DFT results

Formula  System  Functional  Remark  Reaction enthalpy at 298 K [kJ/mol]
gas-phase reaction Al(C2H5)2(acac) → Al(C2H5)2 + acac  acac: acetylacetonate  optB88-vdW//PBE0-D3(BJ)  not checked against measurements  556.7
gas-phase addition of CH4 to WO2Cl2 to form W(CH3O)(OH)Cl2  -  r²SCAN-D4//ωB97X-D3(BJ)  not checked against measurements; strong spin-orbit coupling is left out  230.4